[optPBE-vdW] Cu2GeSeTe2 (Cm): electronic DOS in a window of about ±0.4 eV centered on the Fermi energy = 0.292 states/eV per atom
[SOGGA11-X] Cd2Ta2O7 (C2/m): median of the energy distribution of optical transitions = 11.70 eV
[PBE0] Ge2Sb4SeTe7 (Pm), neutral Te vacancy (site 6 of 7), 28-atom cell (remark: doubtful): calculated largest energy gap near the Fermi level = 0.487 eV, calculated energy gap between occupied and unoccupied states = 0.487 eV
[hybrid DFT (HSE06)] ZrIrSn (P-62c), Ga atom occupying a Sn lattice site (Ga_Sn), 1-in-12 replacement: energy of substitution = -0.24 eV
[PBEsol+DMFT] wurtz-stannite MgCu2SiSe4, Ni atom occupying a Cu lattice site (Ni_Cu), 1-in-8 replacement: largest long-lived d-shell local moment in the paramagnetic state = 0.951 μ_B, largest unscreened (instantaneous) d-shell local moment = 1.033 μ_B
[hybrid DFT (HSE06)] Mo3Pd2N (P4_132), (0 0 1) facet, slab thickness = 8.5 Å: electron work function = 4.26 eV
[DFT-PBEsol] ZrTi2O6 (C2), neutral O vacancy (V_O) (site 1 of 3), 36-atom cell, μ_i = μ_i(pure element): formation energy E_f = 6.19 eV
[HSE12] SrMnTeO6 (P312), (11-20) facet, slab thickness = 5.1 Å: CBM depth below vacuum = 4.53 eV
[hybrid DFT (HSE06)] Ni3Sn-type La3Al, (0001) facet, slab thickness = 8.1 Å (remark: doubtful: it includes the strain energy of another functional's geometry): specific surface energy = 0.86 J/m^2
[HISS] HgP2 (Pna21), (100) surface, 9.8 Å film: CBM depth below vacuum = 3.27 eV
[DFT (r2SCAN)] Mo4Ni3 (Cmmm), Mn atom occupying a Mo lattice site (Mn_Mo) (15-fold site), 1-in-16 replacement (remark: doubtful: the cells may be in different spin or electronic states, so their differences needn't come from the stated change): electronic DOS in a window of about ±0.4 eV centered on the Fermi energy = 0.937 states/eV per atom
[DFT (LDA)] BeZnSe2 (Pmn21), (110) surface, 10.2 Å film (remark: doubtful: it includes the strain energy of another functional's geometry): specific surface energy = 1.03 J/m^2